Simulation summary

AlN (000-1) surface, 2×2, Al adatoms, otherwise adsorbate-free, reaction Ga(CH3)3(g) → Ga(CH3)2* + CH3* (dissociative adsorption; Ga(CH3)2 goes to the N rest atom and CH3 to the Al adatom) at an adatom and the nearest rest atom (bare Al and bare N), 1.00 nm² cell by ωB97M-V//r2SCAN+rVV10 (remark: not checked against measurements) → E_ads before reaction (negative = bound) -3.02 eV, reaction energy with the separated reactants as the zero of energy, to the product -3.75 eV
reaction Rh(acac)3* → Rh(CH3C(O)CHC(CH2)O)(acac)2* + H* on Rh(111) precovered with 3.8 NH per nm², 1.57 nm² cell, acac: acetylacetonate by RPBE//rev-vdW-DF2 (remark: any barrier to entering the layer is left out) → E_TS − E(gas-phase reactant) 3.09 eV
CH3N adsorbed on Si-terminated tetragonal WSi2(112) by RPBE//rev-vdW-DF2 (remark: the same calculation in rev-vdW-DF2 missed its lab check) → formation energy taking CH4(g), NH3(g) and H2(g) as reference states 1.06 eV
HfSi (Pnma), (101)-oriented surface, outer planes as cut: Si/Hf/Hf/Hf at depths of 0.0/0.1/1.1/1.5 Å, axes: 6.9 × 3.8 × 5.2 Å by r2SCAN+rVV10//rev-vdW-DF2 (remark: not checked against measurements) → surface formation energy (at mid-range chemical potentials) 2.93 J m-2
bixbyite In2O3, copper-for-indium substitution (CuIn), on the In site with 6 O neighbours at a mean 2.19 Å, net spin 2 μB at charge 0 and 1 μB at charge -1, in a metastable form at charge 0 by r2SCAN + one-dimensional multiphonon theory with HSE06 coupling (remark: other routes probably dominate; such values missed their lab check badly, and real capture can be far faster) → direct multiphonon-emission cross section for conduction-band electron capture at room temperature, q = 0 2.8e-18 cm²
monoclinic ZrO2 (P21/c), vacancy of O next to a vacancy of O, charge +1, spin 1/2, on the O site with 4 Zr at a mean 2.21 Å and the O site with 3 Zr at a mean 2.09 Å, about C1 symmetry, nucleus: Zr with 7 O at 2.06 to 2.27 Å, 3.41 Å from the atom with the most spin by HSE06 (remark: hardly checked against measurements for such a metal; the orbital term is left out, and may be large; the isotropic part lacks core polarization) → b(⁹¹Zr) (axial hf coupling, A∥ = a + 2b) -0.37 MHz
ZnInGaO4 (R3m), calcium-for-gallium substitution (CaGa), ordered model, charge -1, no free-carrier scattering, averaged over directions by r2SCAN + T-matrix and Boltzmann transport (remark: this method missed its lab check on dopants that give free carriers; the defect's scattering is probably a little low; the real, disordered material conducts heat much less well) → defect concentration n_d that lowers κ_L by 10% at room temperature 9e+19 cm^-3
zincite (ZnO) by PBEsol (partly with r2SCAN force constants) (remark: the longest shear waves are probably too slow) → slow S-wave velocity V_S2 averaged over propagation directions 2.36 km/s, directionally averaged fast transverse sound velocity 2.68 km/s
surface reaction SiHOCH(CH2N(CH3)2)(CH3)(ads) → SiOCH(CH2N(CH3)2)(CH3)(ads) + H(ads) on δ-Ni2Si(100) (Ni termination, b < a < c setting) by r2SCAN+rVV10//rev-vdW-DF2 (remark: not checked against measurements) → Δ_rE for separately adsorbed species -0.25 eV
ZrO2 (polar orthorhombic Pca2₁) doped with Mg on 6.25% of the cation sublattice and charge-balanced by vacancies on 3.12% of O sites, stress-free, one quasi-random Zr30Mg2O62 cell, single domain, axis 1 the long one and 3 along the polarization as counted from fluorite by PBEsol (remark: not checked against measurements) → d33 -1.2 pm/V, d31 1.7 pm/V, d32 -3.7 pm/V, d15 0.4 pm/V, d24 14.5 pm/V, effective d33,f of a film clamped by its substrate, along c -2.05 pm/V
CoSi2(111) without adsorbates, its outer trilayer consisting of one Co plane between two Si planes, Si atom (in H7NSi3; bonded to 2 H and N, and to Co of the surface; one of 2 alike) of reacted trisilylamine (split into H7NSi3 (on Co and Si), H (on Co) and H (on Co and Si)), coverage 0.91 per nm² by r2SCAN+rVV10 (remark: other products may be lower) → bond distance R(Si–H) 1.49 Å, bond distance R(Si–N) 1.86 Å, adsorbate–surface Si–Co bond length 2.26 Å, z coordinate relative to the highest non-hydrogen atom of the slab without adsorbate 1.7 Å
Sb-substituted ZnO (P63mc, Zn-site dopant fraction 2.08%, dopant density 8.8×10²⁰ cm⁻³), periodic array of neutral dopants, at the undoped r2SCAN lattice, site symmetry 3m, no spin-orbit coupling by LAK on r2SCAN geometries (remark: not checked against measurements; another form is close in energy, and other methods may prefer it) → Fermi energy E_F above the conduction-band minimum (CBM) 0.774 eV
single Pt adatom on a free-standing pristine 1H-MoTe2 monolayer by r2SCAN+rVV10 (remark: this method missed its lab check) → maximum binding energy over all sites, relative to the free atom (positive = bound) 4.12 eV, E_TS (through-sheet penetration, free atom = 0) -2.70 eV, formation energy at the most stable site, referenced to bulk Pt 1.99 eV, energy of the penetration transition state referenced to bulk Pt 3.41 eV
the reaction cyclo[CH(SiI)CHCHCHCH]* → (Cp)* + SiI* on Sc/Si-terminated ScSi(010) (axes c < a < b) by harmonic transition-state theory on r2SCAN+rVV10//rev-vdW-DF2 (remark: the same calculation in rev-vdW-DF2 missed its lab check on barriers; the path may rise further; a lower path, on which other bonds change too, may exist; the barrier may be far too high, as the path may not begin at the reactant's lowest pose; only an estimate, as no saddle converged) → log10 of the forward rate constant in s⁻¹ at 200 °C 2.6, log10 of the forward rate constant in s⁻¹ at 300 °C 4.2, log10 of the forward rate constant in s⁻¹ at 400 °C 5.3
gaseous Mn(CF3)(CO)5 by PBE0-D3(BJ) → shortest Mn–C bond distance between the central atom and a ligand 1.826 Å, longest center-to-ligand Mn-C distance 2.085 Å, partial charge on the central Mn from IAO population analysis 0.44 e, QTAIM charge on the central Mn 1.01 e
amorphous mixed oxide of indium, gallium and zinc in the atomic proportions 1:3:6, O atom (neighbours Ga at 1.85 Å (which has 4 O), Zn at 1.89 Å (3 O), Zn at 1.99 Å (4 O); 3.27 Å from the defect) at an O vacancy (charge +1; the missing O was bonded to 4 Zn; nearest metals Zn at 1.9 Å, Zn at 2.0 Å, Zn at 2.8 Å, Zn at 2.9 Å and Zn at 3.2 Å) by r2SCAN (remark: not checked against measurements; a learned potential made the glass; this form is never the stable one in HSE06) → A_iso(¹⁷O) -34.4 MHz, ¹⁷O hyperfine tensor eigenvalue closest to zero -28.3 MHz, intermediate-magnitude ¹⁷O A-tensor principal component -28.6 MHz, largest-magnitude ¹⁷O A-tensor principal component -46.3 MHz